1. triclinic InGa3Al2P2As4 (P1): DFT-PBEsol relative energy vs. the P1 ordering with 50% heteroatomic pairs 1.580 meV atom⁻¹